DFT results

monoclinic HfO$_2$ in P2$_1$/c, Rh interstitial (Rh$_{i}$), q = 0, S = 1/2, approximately C1 symmetry; PBEsol on HSE06 geometries (remark: this charge is never the stable one); integrated spin density summed over all Hf sites 0.01 electrons; integrated spin density summed over all O sites 0.29 electrons; integrated spin density summed over all Rh sites 0.70 electrons